Calculated properties

PBEsol gives the band of the Si-H stretch of SiH bonded to Cl and two Si (one mode per cell) at the reacting site before the step Cl* + H* → HCl(g) (with both atoms from the first of two neighbouring top atoms that aren't dimerised (SiH-Cl and GeH-H); each site atom also has an outer H) on Si(001)-(2×1):H surface (termination intact outside the sites involved) (2.4 nm² per periodic cell) a mean bond length ⟨r⟩ of the stretching bonds of 1.511 Å.

rev-vdW-DF2 predicts that the band of the antisymmetric Si-O stretch of O bonded to two Si (one mode per cell) at the reacting site after the step O-H* + Si2Cl6 → O-Si(SiCl3)Cl2* + HCl (SiCl3 = trichlorosilyl) on amorphous SiO2 with 4.1 OH/nm² (1.5 nm² per periodic cell) (remark: one small patch, and a learned potential made the glass; the product may have lower forms) has a mean bond length ⟨r⟩ of the stretching bonds of 1.626 Å.